{"formula": "La5Ga2", "sg": "C2/c", "case": "Cd_{Ga} defect, 1 in 8", "xc": "GGA-PBEsol", "substitution energy [eV]": 0.73}
{"formula": "orthorhombic perovskite NaCoF3", "case": "(100) surface plane, 11.2 Å film", "xc": "r2SCAN+rVV10", "remark": "not the ground state", "largest spin moment on one atom [μB]": 2.697}
{"formula": "Ca2Al2Se5", "sg": "P-3m1", "case": "neutral Se interstitial, 36-atom cell, from the pure elements", "xc": "MACE-MPA-0+D3(BJ) (machine-learned potential)", "formation energy [eV]": 1.01}
{"formula": "W2RuNi", "case": "(100)-oriented film, about 8 Å thick ({110} on the underlying tetragonal axes), with Ir for the outermost Ni", "xc": "HISS", "work function [eV]": 4.97}
{"formula": "OsOCl2", "sg": "Immm", "xc": "rev-vdW-DF2", "density of states within about 0.2 eV of the Fermi level [states/eV per atom]": 0.224, "mean Fermi velocity [10⁵ m/s]": 8.001}
{"formula": "Hf4SiP", "sg": "P4/mcc", "case": "(101) surface plane, 4.0 Å film", "xc": "BLYP", "calculated band gap [eV]": 0.00}
{"formula": "SnGe11", "sg": "Pm", "case": "neutral Va_{Ge} defect (site 9 of 11), 24-atom cell, Sn-rich", "xc": "SevenNet-l3i5 (machine-learned potential)", "formation energy [eV]": 1.21}
{"formula": "Ba2Ag4BiAs3", "sg": "P-4m2", "case": "neutral Ag_{i} defect, 30-atom cell, from the pure elements", "xc": "BEEF-vdW", "remark": "doubtful: it includes the strain energy of another functional's geometry", "formation energy [eV]": 1.55}
{"formula": "ZnGeO3 ilmenite", "case": "Re_{Zn} defect, 1 in 8", "xc": "r²SCAN", "net spin moment of the cell [μB]": 1.074}
{"formula": "NbGeTe4", "case": "neutral Va_{Te} defect (next to 2 Nb and 3 Te) in a sheet, 36-atom cell", "xc": "rMS-RPBEl", "remark": "doubtful: the cells may differ in a second way, such as a distortion that only some of them made, so their differences needn't come from the stated change", "density of states within about 0.4 eV of the Fermi level [states/eV per atom]": 0.406}
{"formula": "Zr2Ru3PdSi3", "sg": "Amm2", "case": "(010) surface plane, 5.4 Å film", "xc": "HSE", "density of states within about 0.2 eV of the Fermi level [states/eV per atom]": 0.576}
{"formula": "CdZn2SSe2", "sg": "I-4m2", "case": "(100) surface, 10.0 Å film", "xc": "Stillinger-Weber (force field)", "surface energy [J/m2]": 0.92}